First-principles data

Crystal	Symmetry	Method	Remark	Formation energy per atom [eV atom⁻¹]
MoS2Te2Ti	P-6m2	HSE06	doubtful: it includes the strain energy of another functional's geometry	-0.6